Simulation summary

formula & symmetry & system & method & remark & result \\
\hline
HfSn2S4Se2 & P3m1, #156 & v_Se (q = 0) (next to 3 Sn), 36 atoms per supercell, pure elements as reference & PBE & doubtful: it includes the strain energy of another functional's geometry & defect formation enthalpy ΔHf 1.0 eV \\
NaMg4LaBi4 & P2/m & Te substituting for Bi (next to 2 La, 4 Mg and 1 Na), 12.5% Te & PBE & - & calculated largest eigenvalue gap in the neighborhood of the Fermi level 0.532 eV; calculated energy gap between occupied and unoccupied states 0.000 eV \\